Si(100)-(2×1), with one H on each dimer atom, etch step (*Ge)2(*SiH)SiF + HF(g) → (*Ge)(*SiH)SiF2 + *GeH (HF breaking the Si-Ge back bond; Ge in place of two of the site's Si neighbours), 1.18 nm² cell
functional: transition-state theory on ωB97M-V//r²SCAN+rVV10 with a CCSD(T) cluster correction
remark: r2SCAN+rVV10 missed its lab check on barriers
log10 of the rate of crossing the barrier in s⁻¹ (from the gas at 1 Torr, per free site, 25 °C): -20.7
log10 of the rate of crossing the barrier in s⁻¹ (from the gas at 1 Torr, per free site, 250 °C): -10.5
log10 of the rate of crossing the barrier in s⁻¹ (from the gas at 1 Torr, per free site, 600 °C): -5.0
log10 of the rate constant of crossing the barrier in s⁻¹ (from the adsorbed state, 25 °C): -16.1
log10 of the rate constant of crossing the barrier in s⁻¹ (from the adsorbed state, 250 °C): -4.0
log10 of the rate constant of crossing the barrier in s⁻¹ (from the adsorbed state, 600 °C): 2.5

C on O's site in a stack of amorphous Al2O3 between TaN(001) electrodes with 4.8 more O per nm², 2.1 Å from the electrode's outer plane at interface 1, at a site bonded to 2 Al + 1 Ta, 8.0×10¹³ per cm²
functional: r2SCAN
remark: one site in one model; only its sign was checked against measurements
shift of the electron barrier (positive if the effective work function rises): 0.13 eV

amorphous Si3N4 with surface densities of 4.3 NH2 and 4.3 NH per nm², bis(tert-butylimido)bis(dimethylamido)molybdenum adsorbed on a full inhibitor layer of acetylacetone (enol) (bound by Hacac + NH2* → C5H7O2* + NH3; 3.4 per nm²), 1.16 nm² periodic slab model
functional: rev-vdW-DF2//r²SCAN+rVV10
remark: not checked against measurements; crowded by its periodic images; one patch of a glass that a learned potential made; the slab has a lower form
molecular adsorption energy (negative if bound): -0.78 eV

underdense amorphous InGaZnO4 of density 5.53 g/cm³, O atom (bonded to 2 Ga and 1 Zn; 2.89 Å from the defect) at interstitial H (charge +1; as a hydroxyl; nearest metals Ga at 2.3 Å, Zn at 2.6 Å, Zn at 2.7 Å, Ga at 2.9 Å and In at 3.1 Å)
functional: HSE06 on r²SCAN geometries
remark: such values missed their lab check; a learned potential made the glass
quadrupole coupling C_Q of ¹⁷O: 5.39 MHz

charge-compensated Ga-doped tetragonal ZrO2 (P42/nmc) with Ga on 12.5% of cation sites and vacancies on 3.12% of O sites, epitaxial constraint: polar phase (111), biaxial strain -2%, orientation of lowest energy for this phase, 1 SQS, Zr28Ga4O62
functional: PBEsol
remark: not checked against measurements; the tetragonal cell is distorted, and is tetragonal only on average
shortest edge of the pseudocubic cell: 5.046 Å
middle edge of the pseudocubic cell: 5.084 Å
longest edge of the pseudocubic cell: 5.138 Å

Y- and F-doped o-ZrO2 (Pca2₁), Y on 6.25% of cation sites and F on 3.12% of anion sites, unstressed, one Zr30Y2O62F2 special quasi-random structure, single-domain, long axis labelled 1, positive 3 along the polarization relative to the fluorite parent phase
functional: r²SCAN+rVV10
remark: not checked against measurements
piezoelectric constant e33: -1.56 C/m²
piezoelectric constant e31: -1.55 C/m²
piezoelectric constant e32: -1.80 C/m²
piezoelectric constant e15: -0.25 C/m²
piezoelectric constant e24: 0.70 C/m²

gaseous MoBr(CO)2, name: bromodicarbonylmolybdenum
functional: PBE0-D3(BJ)//ωB97X-D3(BJ)
remark: not checked against measurements
anion vertical detachment energy: 2.86 eV

gas-phase dissociative electron attachment e⁻ + tBuF → CH3CFCH3⁻ + CH3, parent molecule: tert-butyl fluoride
functional: r²SCAN-D4//ωB97X-D3(BJ)
remark: not checked against measurements
thermochemical threshold energy at 0 K: 3.44 eV